Calculated properties

| formula | theory | remark | D_0 [eV] |
|---|---|---|---|
| the gas-phase dissociation SiCl(NMe2)2 → Si(NMe2)2 + Cl | CCSD(T)//ωB97X-D3(BJ) | not checked against measurements | 2.83 |